{"formula": "zinc-blende CdTe", "sg": "F-43m", "case": "Sb on Cd's site, charge +1", "xc": "r²SCAN", "Bader charge of Te (mean over 4 atoms 3.0 Å from the defect's centre) [e]": -0.55, "Bader charge of Cd (mean over 11 atoms 4.7 Å from the defect's centre) [e]": 0.60}